Computed values

crystal & symmetry & system & theory & remark & result \\
\hline
AgNi$_{3}$CaB & No. 191 & - & DFT (r2SCAN) & - & plasma energy (a) 2.8 eV; plasma energy (c) 5.3 eV \\
IrMnS$_{3}$ & No. 148 & - & DFT (r2SCAN) & - & mean phonon frequency (Mn) 168 cm-1; mean phonon frequency (Ir) 136 cm-1; mean phonon frequency (S) 284 cm-1 \\
Fe$_{3}$MnTe$_{4}$ & No. 8 & - & DFT (r2SCAN) & without LO-TO splitting & top optical phonon 225 cm-1 \\
Ga$_{2}$GeO$_{4}$ & No. 40 & free carriers (electrons) & HSE06 + spin-orbit coupling & - & Seebeck coefficient at 600 K (doping 1e+18 per cm³) -744 μV/K; Seebeck coefficient at 600 K (doping 1e+19 per cm³) -546 μV/K; Seebeck coefficient at 600 K (doping 1e+20 per cm³) -351 μV/K; Seebeck coefficient at 600 K (doping 1e+21 per cm³) -175 μV/K \\
CaLaCrTiO6 & Pc & at 300 K & r2SCAN+U & - & lattice thermal conductivity 4.9 W/(m K); isotopically pure lattice thermal conductivity 4.9 W/(m K); lattice thermal conductivity in 100 nm grains 3.1 W/(m K); lattice thermal diffusivity 1.8 mm²/s; isochoric heat capacity 2.81 MJ/(m³ K); heat capacity weighted anharmonic linewidth percent of frequency 2.2 \\
LiNbO3-type ULiO$_{3}$ & - & - & r2SCAN+U & - & net moment 0.0 μB/atom \\
Mo2Te3Se & P3m1 & - & HSE06 + spin-orbit coupling & - & undoped Seebeck coefficient (a, 600 K) -221 μV/K; undoped Seebeck coefficient (a, 900 K) -139 μV/K; undoped Seebeck coefficient (c, 600 K) -904 μV/K; undoped Seebeck coefficient (c, 900 K) -725 μV/K \\
USrP$_{2}$S$_{8}$ & No. 135 & at T = 600 K & r2SCAN+rVV10 & - & median free path (heat carriers) 29 nm; median speed (heat carriers) 2.0 km/s; median lifetime (heat carriers) 13 ps \\
HfCrAgS$_{4}$ & No. 74 & at T = 300 K & DFT (r2SCAN) & - & lattice thermal conductivity within one 100 nm grain (a) 2.4 W/(m K); lattice thermal conductivity within one 100 nm grain (b) 2.3 W/(m K); lattice thermal conductivity within one 100 nm grain (c) 1.2 W/(m K) \\
BaLiPO$_{4}$ & No. 159 & - & DFT (r2SCAN) & - & mean on site force constant (Li) 90 N/m; mean on site force constant (Ba) 91 N/m; mean on site force constant (P) 1021 N/m; mean on site force constant (O) 320 N/m \\
SmOF & Pnma & at 300 K & DFT (r2SCAN) & - & frequency below which heat is carried (50%) 68 cm-1; frequency below which heat is carried (90%) 289 cm-1 \\
HgAgPS$_{4}$ & No. 7 & - & DFT (r2SCAN) & signs depend on the cell's orientation & piezoelectric strain coefficient (d11) 10.2 pC/N; piezoelectric strain coefficient (d12) -1.7 pC/N; piezoelectric strain coefficient (d13) -7.8 pC/N; piezoelectric strain coefficient (d15) -10.2 pC/N; piezoelectric strain coefficient (d24) 9.0 pC/N; piezoelectric strain coefficient (d26) -14.1 pC/N \\